1. Sn2PtTe6 (space group P-3m1): rev-vdW-DF2 (remark: doubtful) DOS within ~0.2 eV of EF 0.572 states/eV per atom
2. HfZrTiTeSe5 (space group P1), constrained to the HfZrTiTeS5 lattice: HSE06+D3(BJ) DOS within ~0.2 eV of EF 0.097 states/eV per atom
3. CsIn2 (space group Imma): r2SCAN+D3(BJ)-ATM DOS within ~0.2 eV of EF 0.761 states/eV per atom
4. Mg4ScAg (space group P4/mmm): AM05 DOS within ~0.2 eV of EF 0.710 states/eV per atom